DFT results

IrCo₅ [Cmmm] | LDA | net magnetic moment μ 1.11 Bohr magnetons per atom